Crystal	Case	Functional	Minimum Mn–Rh separation [Å]	Q_Bader of solute Mn [e]	Change in grain boundary normal expansion with respect to the clean boundary [Å]	Magnetic moment of the Mn solute [μB]
fcc Rh Σ11 (113)[1-10] symmetric tilt GB with Mn at the boundary	Rh-site substitution, solute areal density 2.78 nm⁻²	r2SCAN	2.50	0.89	0.00	3.64